Computed values

Within HSE06, a neutral strontium-on-calcium antisite in Sr<sub>2</sub>CaWN<sub>4</sub> (Pmn2<sub>1</sub>) (supercell of 32 atoms) is found to have a mean outward NN displacement Δr around the defect of 0.111 angstrom and a greatest distance moved by any host atom of 0.149 angstrom. HfTiSi<sub>2</sub>O<sub>8</sub> (Immm) was studied in LDA (remark: doubtful: it includes the strain energy of another functional's geometry), where its enthalpy of formation equals -3.3 eV per atom.